Computed values

Calculations on silicon–oxygen bond rupture by HF together with a second HF in water for the Si(OSiH₃)₂(CH₃)–OSiH₃ cluster representing a low-k organosilicate (with 3 extra waters treated explicitly, 1 mol L⁻¹ preassembled etchant, direct pathway involving no adduct) with ωB97M-V/SMD//B3LYP-D4 (remark: this method missed its lab check) yield an electronic complexation energy (reactant complex minus separated reactants) of -28.6 kJ/mol, an electronic energy of the transition state relative to the separated reactants (Si-F forms, Si-O breaks and 5 H transfers) of 9.0 kJ/mol and a relative electronic energy of the product complex (separated reactants set to zero) of -38.8 kJ/mol.

Calculations on the aqueous oxidation of the Ge-H bond of Ge(GeH3)2F-H (a cluster model of germanium) by H2O2 (3 further explicit waters, etchant at 1 mol/L, multistep oxidation) with ωB97M-V/SMD//B3LYP-D4 (remark: this method missed its lab check) yield an electronic complexation energy (reactant complex minus separated reactants) of -31.8 kJ/mol, an electronic energy of TS1 (Ge–O bond formation and 2 H transfers) relative to the separated reactants of 15.8 kJ/mol, an electronic energy change on forming the intermediate adduct from the isolated reactants of 13.1 kJ/mol and a relative electronic energy of the product complex (separated reactants set to zero) of -421.8 kJ/mol.

Calculations on the aqueous-phase reaction of F⁻ with the zirconium silicate model cluster Si(OH)₃–OZr(OH)₃ that breaks the Si–O bond (3 extra explicit H2O, [etchant] = 1 M, associative pathway) with ωB97M-V/SMD//B3LYP-D4 (remark: this method missed its lab check; includes the metal's uptake of water; the metal may hold too few waters; forms with a further bridge, which can be much lower, were left out) yield an electronic complexation energy (reactant complex minus separated reactants) of -134.2 kJ/mol, an electronic energy ΔE of the first TS (formation of the silicon-fluorine bond) with the isolated reactants as zero of -77.8 kJ/mol, an electronic energy change on forming the intermediate adduct from the isolated reactants of -106.9 kJ/mol, an electronic energy ΔE of the second TS (rupture of the Si–O bond) measured from the separated reactants of -86.4 kJ/mol and a relative electronic energy of the product complex (separated reactants set to zero) of -100.5 kJ/mol.

With ωB97M-V/SMD//B3LYP-D4, we obtain for the aqueous cleavage of the Sn-O bond of Sn(OH)3-OGa(OH)2(H2O) (a cluster model of an oxide of In, Ga, Zn or Sn, such as IGZO or ITO) by F⁻ (3 extra explicit H2O, [etchant] = 1 M, incoming ligand coordinates to the metal first) (remark: this method missed its lab check; includes the metal's uptake of water; the metal may hold too few waters; forms with a further bridge, which can be much lower, were left out) an electronic complexation energy (reactant complex minus separated reactants) of -149.2 kJ/mol, a ΔE_el(separated reactants → TS1, Sn–F formation + H transfer) of -111.4 kJ/mol, a reaction intermediate electronic energy (bond not yet cleaved, incoming non-water group coordinated to the metal, zero at infinitely separated reactants) of -171.1 kJ/mol, an electronic energy ΔE of the second TS (rupture of the Sn–O bond) measured from the separated reactants of -125.2 kJ/mol and a relative electronic energy of the product complex (separated reactants set to zero) of -158.4 kJ/mol.

Calculations on the aqueous oxidation of the Si-Si bond of Si(OSiH3)3-SiH3 (a cluster model of silicon under its native oxide) by peracetic acid (3 additional explicit water molecules, 1 M etchant, stepwise oxidation) with ωB97M-V/SMD//B3LYP-D4 (remark: this method missed its lab check) yield an electronic complexation energy (reactant complex minus separated reactants) of -42.4 kJ/mol, a ΔE_el(separated reactants → TS1, Si–O formation + H transfer) of 7.3 kJ/mol, an electronic energy change on forming the intermediate adduct from the isolated reactants of -1.4 kJ/mol, an electronic energy of the second transition state relative to the separated reactants (Si-O forms, Si-Si breaks, O-O breaks and 2 H transfers) of 16.6 kJ/mol and a relative electronic energy of the product complex (separated reactants set to zero) of -596.8 kJ/mol.

Calculations on the Si-N acid hydrolysis step in wet etching of H-rich nitride or polysilazane by aqueous H₃O⁺ (cluster model SiH₂(NH₂)-NHSiH₃) (3 extra explicit H2O, [etchant] = 1 M, associative pathway) with ωB97M-V/SMD//B3LYP-D4 (remark: this method missed its lab check) yield an electronic complexation energy (reactant complex minus separated reactants) of -74.7 kJ/mol, a first-intermediate (adduct) electronic energy relative to the free reactants of -94.6 kJ/mol, an electronic energy change from the isolated reactants to transition state 2 (hydrogen transfer) of -81.5 kJ/mol, an electronic energy of the second intermediate (adduct) relative to the isolated reactants of -82.2 kJ/mol, a ΔE_el of the H-transfer transition state TS3 vs. separated reactants of -68.2 kJ/mol and a ΔE_elec of the adduct intermediate Int3 vs. separated reactants of -128.7 kJ/mol.

With ωB97M-V/SMD//B3LYP-D4, we obtain for the reaction in water in which HF, acting with acetic acid, cleaves the Si–O bond of a Si(OSiH₃)₂(OH)-OSiH₃ cluster used to model SiO₂ (explicit solvation by 3 extra waters, 1 molar etchant in preassociated form, associative channel) (remark: this method missed its lab check) an electronic complexation energy (reactant complex minus separated reactants) of -49.7 kJ/mol, a ΔE_el(separated reactants → TS1, Si–F formation + H transfer) of -28.0 kJ/mol, a first-intermediate (adduct) electronic energy relative to the free reactants of -40.7 kJ/mol, an electronic energy change from the isolated reactants to transition state 2 (hydrogen transfer) of -30.5 kJ/mol, an electronic energy of the second intermediate (adduct) relative to the isolated reactants of -34.3 kJ/mol and an electronic energy of TS3 (Si-O bond cleavage) relative to the separated reactants of -37.1 kJ/mol.

Calculations on the wet-etch reaction in which HF in water breaks the Si-Si bond of silicon modeled as a SiHF₂-SiH₃ cluster (3 extra explicit H2O, [etchant] = 1 M, associative pathway) with ωB97M-V/SMD//B3LYP-D4 (remark: this method missed its lab check) yield an electronic complexation energy (reactant complex minus separated reactants) of -26.2 kJ/mol, an electronic energy of TS1 (Si–F bond formation and 2 H transfers) relative to the separated reactants of -22.0 kJ/mol, an electronic energy change on forming the intermediate adduct from the isolated reactants of -45.3 kJ/mol, an electronic energy of the second transition state relative to the separated reactants (Si-Si breaks and H transfer) of 34.3 kJ/mol and a relative electronic energy of the product complex (separated reactants set to zero) of -156.4 kJ/mol.

Calculations on Si–Cl bond cleavage in SiCl(OH)₂-Cl by F⁻ in aqueous solution (3 extra explicit H2O, [etchant] = 1 M, associative pathway) with ωB97M-V/SMD//B3LYP-D4 (remark: this method missed its lab check) yield an electronic complexation energy (reactant complex minus separated reactants) of -68.4 kJ/mol, an electronic energy ΔE of the first TS (formation of the silicon-fluorine bond) with the isolated reactants as zero of -48.1 kJ/mol, an electronic energy change on forming the intermediate adduct from the isolated reactants of -103.2 kJ/mol, an electronic energy ΔE of the second TS (rupture of the Si–Cl bond) measured from the separated reactants of -99.6 kJ/mol and a relative electronic energy of the product complex (separated reactants set to zero) of -144.3 kJ/mol.

With ωB97M-V/SMD//B3LYP-D4, we obtain for the oxidation of the Ge–Ge bond in the Ge model cluster Ge(GeH₃)(OH)₂-GeH₃ by aqueous Cl₂ (3 additional explicit water molecules, 1 M etchant, single-step oxidation) (remark: this method missed its lab check) an electronic complexation energy (reactant complex minus separated reactants) of -41.7 kJ/mol, an electronic energy of the transition state relative to the separated reactants (2 Ge-Cl bonds form, Ge-Ge breaks and Cl-Cl breaks) of 18.8 kJ/mol and a relative electronic energy of the product complex (separated reactants set to zero) of -368.8 kJ/mol.

Calculations on the aqueous cleavage of the Si-O bond of Si(OH)3-OSiH3 (a cluster model of SiO2) by HCl (3 further explicit waters, etchant at 1 mol/L, its parts already together, associative path) with ωB97M-V/SMD//B3LYP-D4 (remark: this method missed its lab check) yield an electronic complexation energy (reactant complex minus separated reactants) of -49.0 kJ/mol, an electronic energy of TS1 (Si–Cl bond formation and 2 H transfers) relative to the separated reactants of 20.0 kJ/mol, an electronic energy ΔE of the second TS (rupture of the Si–O bond) measured from the separated reactants of 23.4 kJ/mol and a relative electronic energy of the product complex (separated reactants set to zero) of 0.6 kJ/mol.

Calculations on the aqueous cleavage of the Si-O bond of Si(CH=CH2)(OH)2-OSiH3 (a cluster model of a low-k film or a silane's monolayer) by water (3 further explicit waters, in pure water, associative path) with ωB97M-V/SMD//B3LYP-D4 (remark: this method missed its lab check) yield an electronic complexation energy (reactant complex minus separated reactants) of -39.8 kJ/mol, an electronic energy of TS1 (Si–O bond formation and 2 H transfers) relative to the separated reactants of 44.6 kJ/mol, an electronic energy change on forming the intermediate adduct from the isolated reactants of 31.2 kJ/mol, an electronic energy ΔE_el of the second TS (H transfer with rupture of the Si–O bond) referenced to the infinitely separated reactants of 35.8 kJ/mol and a relative electronic energy of the product complex (separated reactants set to zero) of -27.1 kJ/mol.

Calculations on the aqueous cleavage of the Si-Si bond of Si(AsH2)(SiH3)(OH)-SiH3 (a cluster model of silicon with arsenic) by F⁻ (3 extra explicit H2O, [etchant] = 1 M, associative pathway) with ωB97M-V/SMD//B3LYP-D4 (remark: this method missed its lab check) yield an electronic complexation energy (reactant complex minus separated reactants) of -48.8 kJ/mol, an electronic energy ΔE of the first TS (formation of the silicon-fluorine bond) with the isolated reactants as zero of -34.5 kJ/mol, an electronic energy change on forming the intermediate adduct from the isolated reactants of -47.7 kJ/mol, an electronic energy of the second transition state relative to the separated reactants (Si-Si breaks and H transfer) of 3.0 kJ/mol and a relative electronic energy of the product complex (separated reactants set to zero) of -122.4 kJ/mol.

With ωB97M-V/SMD//B3LYP-D4, we obtain for the aqueous cleavage of the Si-O bond of Si(OPO(OH)2)(OSiH3)2-OSiH3 (a cluster model of SiO2) by HF with H3O⁺ (explicit solvation by 3 extra waters, 1 molar etchant in preassociated form, associative channel) (remark: this method missed its lab check) an electronic complexation energy (reactant complex minus separated reactants) of -58.4 kJ/mol, a ΔE_el(separated reactants → TS1, Si–F formation + H transfer) of -33.1 kJ/mol, a first-intermediate (adduct) electronic energy relative to the free reactants of -59.9 kJ/mol, an electronic energy change from the isolated reactants to transition state 2 (hydrogen transfer) of -48.7 kJ/mol, an electronic energy of the second intermediate (adduct) relative to the isolated reactants of -56.0 kJ/mol and an electronic energy of TS3 (Si-O bond cleavage) relative to the separated reactants of -52.8 kJ/mol.

Calculations on the aqueous cleavage of the In-O bond of [In(OH)3-OSi(OH)3]⁻ (a cluster model of a silicate of In) by HF with H3O⁺ (pathway with the new ligand coordinating to the metal first, 3 additional explicit waters, preformed etchant complex at 1 mol/L) with ωB97M-V/SMD//B3LYP-D4 (remark: this method missed its lab check; includes the metal's uptake of water; the metal may hold too few waters; forms with a further bridge, which can be much lower, were left out) yield an electronic complexation energy (reactant complex minus separated reactants) of -178.1 kJ/mol, an electronic energy ΔE of the first TS (formation of the indium-fluorine bond) with the isolated reactants as zero of -161.9 kJ/mol, an electronic energy of the first intermediate (bond intact, new non-water ligand on the metal) relative to the separated reactants of -198.7 kJ/mol, an electronic energy of the transition state involving 2 hydrogen transfers (TS2) referenced to the infinitely separated reactants of -154.1 kJ/mol, an IM2 electronic energy vs. isolated reactants (non-water ligand added to metal, target bond unbroken) of -173.8 kJ/mol and an electronic energy of TS3 (In-O bond cleavage) relative to the separated reactants of -158.0 kJ/mol.

Calculations on the aqueous cleavage of the Si-O bond of Si(CH3)3-OSi(OH)3 (a cluster model of a silylated oxide or low-k film) by water (helped by acetic acid) (3 further explicit waters, etchant at 1 mol/L, direct path with no adduct) with ωB97M-V/SMD//B3LYP-D4 (remark: this method missed its lab check) yield an electronic complexation energy (reactant complex minus separated reactants) of -58.9 kJ/mol, an electronic energy of the transition state relative to the separated reactants (Si-O forms, Si-O breaks and H transfer) of 36.8 kJ/mol and a relative electronic energy of the product complex (separated reactants set to zero) of -36.8 kJ/mol.

With ωB97M-V/SMD//B3LYP-D4, we obtain for aqueous Si-O scission with H₂F₃⁻ as the etching species (Si(OSiH₃)₃-OH cluster for SiO₂) (3 extra explicit H2O, [etchant] = 1 M, associative pathway) (remark: this method missed its lab check) an electronic complexation energy (reactant complex minus separated reactants) of -38.8 kJ/mol, a ΔE_el(separated reactants → TS1, Si–F formation + H transfer) of -18.6 kJ/mol, an electronic energy change on forming the intermediate adduct from the isolated reactants of -61.3 kJ/mol, an electronic energy ΔE of the second TS (rupture of the Si–O bond) measured from the separated reactants of -46.3 kJ/mol and a relative electronic energy of the product complex (separated reactants set to zero) of -88.8 kJ/mol.

Calculations on the rupture of the Si–N linkage of SiH(OH)₂–NHSiH₃ (a molecular model of silicon nitride) on reaction with the F⁻ ion in water (3 extra explicit H2O, [etchant] = 1 M, associative pathway) with ωB97M-V/SMD//B3LYP-D4 (remark: this method missed its lab check) yield an electronic complexation energy (reactant complex minus separated reactants) of -60.0 kJ/mol, an electronic energy ΔE of the first TS (formation of the silicon-fluorine bond) with the isolated reactants as zero of -37.8 kJ/mol, a first-intermediate (adduct) electronic energy relative to the free reactants of -54.8 kJ/mol, an electronic energy change from the isolated reactants to transition state 2 (hydrogen transfer) of -11.1 kJ/mol, an electronic energy of the second intermediate (adduct) relative to the isolated reactants of -23.4 kJ/mol and a ΔE‡_elec (separated reactants → TS3, Si–N bond rupture with H transfer) of -12.5 kJ/mol.

Calculations on the aqueous cleavage of the Si-O bond of Si(C3H7)(OH)2-OSiH3 (a cluster model of a low-k film or a silane's monolayer) by HF2⁻ (3 further explicit waters, etchant at 1 mol/L, associative path) with ωB97M-V/SMD//B3LYP-D4 (remark: this method missed its lab check) yield an electronic complexation energy (reactant complex minus separated reactants) of -52.6 kJ/mol, an electronic energy ΔE of the first TS (formation of the silicon-fluorine bond) with the isolated reactants as zero of -15.3 kJ/mol, an electronic energy change on forming the intermediate adduct from the isolated reactants of -22.9 kJ/mol, an electronic energy ΔE_el of the second TS (H transfer with rupture of the Si–O bond) referenced to the infinitely separated reactants of -16.8 kJ/mol and a relative electronic energy of the product complex (separated reactants set to zero) of -53.8 kJ/mol.

Calculations on the aqueous cleavage of the Ti-O bond of TiF3-OTi(OH)3 (a cluster model of TiO2) by F⁻ (3 further explicit waters, etchant at 1 mol/L, a path on which the metal first binds the new group) with ωB97M-V/SMD//B3LYP-D4 (remark: this method missed its lab check; includes the metal's uptake of water; the metal may hold too few waters; forms with a further bridge, which can be much lower, were left out) yield an electronic complexation energy (reactant complex minus separated reactants) of -117.1 kJ/mol, a ΔE_el(separated reactants → TS1, Ti–F formation + H transfer) of -81.0 kJ/mol, an electronic energy of the first intermediate (bond intact, new non-water ligand on the metal) relative to the separated reactants of -153.6 kJ/mol, an electronic energy of the transition state involving 3 hydrogen transfers (TS2) referenced to the infinitely separated reactants of -98.4 kJ/mol, an IM2 electronic energy vs. isolated reactants (non-water ligand added to metal, target bond unbroken) of -135.0 kJ/mol and an electronic energy of TS3 (Ti-O bond cleavage) relative to the separated reactants of -101.2 kJ/mol.

Calculations on the aqueous cleavage of the Si-O bond of SiF-O at a corner of the cage Si4O6, whose other corners bear H (a cluster model of SiO2) by F⁻ (3 further explicit waters, etchant at 1 mol/L, associative path) with ωB97M-V/SMD//B3LYP-D4 (remark: this method missed its lab check) yield an electronic complexation energy (reactant complex minus separated reactants) of -22.7 kJ/mol, an electronic energy ΔE of the first TS (formation of the silicon-fluorine bond) with the isolated reactants as zero of -26.4 kJ/mol, an electronic energy change on forming the intermediate adduct from the isolated reactants of -89.4 kJ/mol, an electronic energy ΔE of the second TS (rupture of the Si–O bond) measured from the separated reactants of -68.0 kJ/mol and a relative electronic energy of the product complex (separated reactants set to zero) of -155.6 kJ/mol.

With ωB97M-V/SMD//B3LYP-D4, we obtain for Mo–O bond cleavage in MoO₂(OH)-OMoO₂OH (a cluster model of MoO₃) by HCl in aqueous solution (pathway with the new ligand coordinating to the metal first, 3 additional explicit waters, preformed etchant complex at 1 mol/L) (remark: this method missed its lab check; includes the metal's uptake of water; the metal may hold too few waters; forms with a further bridge, which can be much lower, were left out) an electronic complexation energy (reactant complex minus separated reactants) of -63.3 kJ/mol, an electronic energy ΔE of the first TS (formation of the molybdenum-chlorine bond) with the isolated reactants as zero of -43.5 kJ/mol, an electronic energy of the first intermediate (bond intact, new non-water ligand on the metal) relative to the separated reactants of -91.3 kJ/mol, an electronic energy change from the isolated reactants to transition state 2 (hydrogen transfer) of -48.8 kJ/mol, an IM2 electronic energy vs. isolated reactants (non-water ligand added to metal, target bond unbroken) of -54.9 kJ/mol and an electronic energy of TS3 (Mo-O bond cleavage) relative to the separated reactants of -4.8 kJ/mol.

Calculations on the aqueous cleavage of the B-N bond of B(OH)2-NHBH2 (a cluster model of boron nitride) by HF with H3O⁺ (explicit solvation by 3 extra waters, 1 molar etchant in preassociated form, associative channel) with ωB97M-V/SMD//B3LYP-D4 (remark: this method missed its lab check) yield an electronic complexation energy (reactant complex minus separated reactants) of -35.6 kJ/mol, a ΔE_el(separated reactants → TS1, B–F formation + H transfer) of 0.2 kJ/mol, a first-intermediate (adduct) electronic energy relative to the free reactants of -19.2 kJ/mol, an electronic energy change from the isolated reactants to transition state 2 (hydrogen transfer) of -18.6 kJ/mol, an electronic energy of the second intermediate (adduct) relative to the isolated reactants of -48.3 kJ/mol and a ΔE_el of the H-transfer transition state TS3 vs. separated reactants of -3.8 kJ/mol.

Calculations on Si–Ge oxidation by H₂O₂(aq) in SiGe modeled as the Si(GeH₃)₂F-GeH₃ cluster (3 additional explicit water molecules, 1 M etchant, stepwise oxidation) with ωB97M-V/SMD//B3LYP-D4 (remark: this method missed its lab check) yield an electronic complexation energy (reactant complex minus separated reactants) of -29.5 kJ/mol, a ΔE_el(separated reactants → TS1, Si–O formation + H transfer) of -5.8 kJ/mol, an electronic energy change on forming the intermediate adduct from the isolated reactants of -7.7 kJ/mol, an electronic energy of the second transition state relative to the separated reactants (Ge-O forms, Si-Ge breaks and O-O breaks) of 38.0 kJ/mol and a relative electronic energy of the product complex (separated reactants set to zero) of -485.0 kJ/mol.

Calculations on the oxidation of the Si–Ge bond in SiH₂(GeH₃)-GeH₃ (a cluster model of SiGe) by aqueous H₂O₂ in the presence of HCl (extra explicit H2O: 3, etchant: 1 M and preassociated, oxidation: single-step) with ωB97M-V/SMD//B3LYP-D4 (remark: this method missed its lab check) yield an electronic complexation energy (reactant complex minus separated reactants) of -21.7 kJ/mol, an electronic energy of the transition state relative to the separated reactants (Si-O forms, Ge-O forms, Si-Ge breaks, O-O breaks and H transfer) of 95.5 kJ/mol and a relative electronic energy of the product complex (separated reactants set to zero) of -453.5 kJ/mol.

With ωB97M-V/SMD//B3LYP-D4, we obtain for the aqueous cleavage of the Si-O bond of Si(OSiH3)(OH)2-OSiH3 (a cluster model of SiO2) by OH⁻ with N(CH3)4⁺ (3 further explicit waters, etchant at 1 mol/L, its parts already together, associative path) (remark: this method missed its lab check) an electronic complexation energy (reactant complex minus separated reactants) of -95.2 kJ/mol, a ΔE_el(separated reactants → TS1, Si–O formation + H transfer) of -52.2 kJ/mol, an electronic energy change on forming the intermediate adduct from the isolated reactants of -93.0 kJ/mol, an electronic energy ΔE of the second TS (rupture of the Si–O bond) measured from the separated reactants of -62.5 kJ/mol and a relative electronic energy of the product complex (separated reactants set to zero) of -94.4 kJ/mol.

Calculations on the aqueous cleavage of the Ti-N bond of Ti(OOH)(OH)2-NHTi(OH)3 (a cluster model of titanium nitride in peroxide) by HF2⁻ (3 further explicit waters, etchant at 1 mol/L, a path on which the metal first binds the new group) with ωB97M-V/SMD//B3LYP-D4 (remark: this method missed its lab check; includes the metal's uptake of water; the metal may hold too few waters; forms with a further bridge, which can be much lower, were left out) yield an electronic complexation energy (reactant complex minus separated reactants) of -57.0 kJ/mol, a ΔE_el(separated reactants → TS1, Ti–F formation + H transfer) of -49.0 kJ/mol, an electronic energy of the first intermediate (bond intact, new non-water ligand on the metal) relative to the separated reactants of -111.8 kJ/mol, an electronic energy of the second transition state (formation of the Ti–F bond) with respect to the isolated reactants of -90.4 kJ/mol, an IM2 electronic energy vs. isolated reactants (non-water ligand added to metal, target bond unbroken) of -153.5 kJ/mol and an electronic energy of TS3 (Ti-N bond cleavage) relative to the separated reactants of -117.5 kJ/mol.

With ωB97M-V/SMD//B3LYP-D4, we obtain for the aqueous cleavage of the Ge-O bond of Ge(OH)3-OSiH3 (a cluster model of SiGe's oxide) by H2SO4 (3 further explicit waters, etchant at 1 mol/L, its parts already together, associative path) (remark: this method missed its lab check) an electronic complexation energy (reactant complex minus separated reactants) of -58.3 kJ/mol, a ΔE_el(separated reactants → TS1, Ge–O formation + H transfer) of -22.4 kJ/mol, a first-intermediate (adduct) electronic energy relative to the free reactants of -60.3 kJ/mol, an electronic energy change from the isolated reactants to transition state 2 (hydrogen transfer) of -31.2 kJ/mol, an electronic energy of the second intermediate (adduct) relative to the isolated reactants of -35.1 kJ/mol and a ΔE_el of the H-transfer transition state TS3 vs. separated reactants of -26.7 kJ/mol.

With ωB97M-V/SMD//B3LYP-D4, we obtain for Si-N scission by H₃PO₄ (aqueous, H-rich nitride or polysilazane cluster model SiH(NH₂)₂-NHSiH₃) (3 extra explicit H2O, [etchant] = 1 M, associative pathway) (remark: this method missed its lab check) an electronic complexation energy (reactant complex minus separated reactants) of -74.8 kJ/mol, an electronic energy ΔE of the first TS (formation of the silicon-oxygen bond) with the isolated reactants as zero of -78.8 kJ/mol, a first-intermediate (adduct) electronic energy relative to the free reactants of -110.8 kJ/mol, an electronic energy of the transition state involving 2 hydrogen transfers (TS2) referenced to the infinitely separated reactants of -88.0 kJ/mol, an electronic energy of the second intermediate (adduct) relative to the isolated reactants of -151.1 kJ/mol and an electronic energy of the third transition state relative to the separated reactants (Si-O forms and H transfer) of -115.8 kJ/mol.

Calculations on the aqueous cleavage of the Si-H bond of Si(SiH3)(CH3)(OH)-H (a cluster model of silicon with carbon) by water (associative route in pure H₂O, 3 explicit waters in addition to the reactants) with ωB97M-V/SMD//B3LYP-D4 (remark: this method missed its lab check) yield an electronic complexation energy (reactant complex minus separated reactants) of -29.9 kJ/mol, a ΔE_el(separated reactants → TS1, Si–O formation + H transfer) of 56.2 kJ/mol, an electronic energy change on forming the intermediate adduct from the isolated reactants of 56.0 kJ/mol, an electronic energy of the second transition state relative to the separated reactants (Si-H breaks and 2 H transfers) of 80.4 kJ/mol and a relative electronic energy of the product complex (separated reactants set to zero) of -89.6 kJ/mol.

Calculations on the aqueous cleavage of the Ge-O bond of GeH2(SiH3)-OH (a cluster model of SiGe) by HF (3 further explicit waters, etchant at 1 mol/L, associative path) with ωB97M-V/SMD//B3LYP-D4 (remark: this method missed its lab check) yield an electronic complexation energy (reactant complex minus separated reactants) of -31.0 kJ/mol, an electronic energy of TS1 (Ge–F bond formation and 4 H transfers) relative to the separated reactants of 10.9 kJ/mol, an electronic energy change on forming the intermediate adduct from the isolated reactants of -48.9 kJ/mol and a relative electronic energy of the product complex (separated reactants set to zero) of -48.7 kJ/mol.

Calculations on Si-Ge bond oxidation in an aqueous medium with HO₂⁻ as the oxidant (SiGe represented by a Si(GeH₃)(OH)₂-GeH₃ cluster) (3 additional explicit water molecules, 1 M etchant, stepwise oxidation) with ωB97M-V/SMD//B3LYP-D4 (remark: this method missed its lab check) yield an electronic complexation energy (reactant complex minus separated reactants) of -79.6 kJ/mol, an electronic energy ΔE of the first TS (formation of the silicon-oxygen bond) with the isolated reactants as zero of -51.9 kJ/mol, an electronic energy change on forming the intermediate adduct from the isolated reactants of -72.9 kJ/mol, an electronic energy of the second transition state relative to the separated reactants (Ge-O forms, Si-Ge breaks, O-O breaks and H transfer) of -52.7 kJ/mol and a relative electronic energy of the product complex (separated reactants set to zero) of -546.2 kJ/mol.